[r2SCAN] rhombohedral ScGaAlInO6 in No. 146: maximum zone-centre phonon frequency ω_max of the modelled cell = 680.3 cm^-1, energy of mixing ΔE_mix (reference states: ScGaAl2O6 and ScGaIn2O6, both in space group R3) = 11.74 meV per atom
[PBEsol] orthorhombic AgGaSeS in No. 24: maximum zone-centre phonon frequency ω_max of the modelled cell = 343.9 cm^-1, energy of mixing ΔE_mix (reference states: AgGaS2 and AgGaSe2, both in space group I-42d) = 4.037 meV per atom